DFT results

NiF₂(110), top Ni atom (originally bonded to 5 F) carrying 2 PMe3, 1.20 nm² surface cell by r2SCAN+rVV10 → Bader charge of the Ni atom 0.76 e, total Bader charge of the ligands 0.94 e, outward displacement of the Ni atom 1.56 Å, length of the Ni atom's shortest bond to the surface 1.98 Å, number of the Ni atom's remaining bonds to the surface 2